Formula	Space group	System	Theory	Remark	Maximum zone-center phonon frequency (no LO-TO splitting) [1/cm]
Al1 Cu1 Ir1 Ru1	F-43m	-	PBEsol	without LO-TO splitting	333
Ta1 W3	Immm	biaxially strained by -2% in the (001) plane	EAM (force field)	without LO-TO splitting	219
Cu6 S4 Se4 Sn1 W1	Imm2	-	PET-MAD-S 1.6 (machine-learned potential)	without LO-TO splitting	413
Cd1 Hg2 Se1 Te2	P3m1	-	PBEsol	without LO-TO splitting	165